First-principles data

1. α-AlF3(11-20), reaction Al* + F* + Hacac(g) → Al(acac)* + HF(g) at a top Al atom (originally bonded to 5 F), 1.39 nm² cell: r2SCAN+rVV10 (remark: not checked against measurements) reaction energy of the ligand's uptake -1.51 eV
2. the aqueous cleavage of the Si-Si bond of Si(OH)3-SiH3 (a cluster model of silicon) by F⁻ with NH4⁺, 3 further explicit waters, etchant at 1 mol/L, its parts already together, an alternative to the lowest path found, associative path: ωB97M-V/SMD//B3LYP-D4 (remark: this method missed its lab check) Gibbs energy barrier at 25 °C (largest rise from the reactants or any minimum reached first) 56.1 kJ/mol
3. pristine (001) facet of C54-type TiSi2, surface Ti atom (bonded to 7 Si, and to O of the adsorbate; level with the adsorbate-free surface's top heavy atom) beside reacted O3 (split into 3 × O (on Si and Ti)), surface concentration Γ = 0.64 nm⁻²: r2SCAN ΔSCF on r2SCAN+rVV10 geometries (remark: its lab check passed, but had no case like this; the thin slab distorts; the surface is metastable, as it has a lower form; other products may be lower) core-level Ti 2p3/2 binding-energy shift (relative to the substrate's own line) 0.90 eV, initial-state part of the Ti 2p3/2 shift (relative to the substrate's own line) 1.17 eV, final-state (screening) part of the Ti 2p3/2 shift (relative to the substrate's own line) -0.27 eV
4. MoF6 on clean Ta-terminated θ-TaN(0001), 1.12 intact molecules per nm²: r2SCAN+rVV10 (remark: partly dissociated, with a bond stretched by over 18%; the surface is metastable, as it has a lower form; at best metastable, as a reacted form is lower in r2SCAN+rVV10) shortest bond from adsorbate F to surface Ta 1.97 Å, largest change in Mo-F bond length on adsorption 0.364 Å
5. oxygen atom transfer from the adsorbed CH(O)CHCHCHCH ring to the Ir(111) surface to leave adsorbed Cp: harmonic transition-state theory on rev-vdW-DF2 (remark: this method missed its lab check on barriers) log10 of the forward rate constant in s⁻¹ (200 °C) 2.5, log10 of the forward rate constant in s⁻¹ (300 °C) 4.4, log10 of the forward rate constant in s⁻¹ (400 °C) 5.7, log10 of the backward rate constant in s⁻¹ (300 °C, per site at unit coverages) 0.0
6. gas-phase dissociation GaH3(NCMe)⁺ → GaH3⁺ (as loosely held pieces) + MeCN, NCMe: acetonitrile: ωB97M-V//ωB97X-D3(BJ) (remark: not checked against measurements) dissociation energy at 0 K 2.13 eV
7. gaseous ZrCl3(OiPr), name: trichloro(isopropoxo)zirconium: ωB97X-D3(BJ) Hirshfeld charge on the Zr atom 0.68 e, Hirshfeld charge on each Cl atom -0.20 e, Hirshfeld charge on the isopropoxo ligand -0.07 e
8. β-Si3N4(0001) with 6.0 NH2 and 6.0 NH per nm², reaction N-MoF5* + N2H4 → N-MoF4(NHNH2)* + HF (co-reactant's ligand exchange; following N-H* + MoF6 → N-MoF5* + HF; the grafted Mo is bonded to one N of the surface; one surface proton has also moved), 1.50 nm² cell: ωB97M-V//r2SCAN+rVV10 (remark: r2SCAN+rVV10 missed its lab check on barriers; a higher saddle may lie on the way; its electronic state is in doubt; the saddle covers only a later part of the step) reverse barrier (from the adsorbed products) 0.55 eV, overall barrier (largest rise from any state to a later one, desorption included) 1.01 eV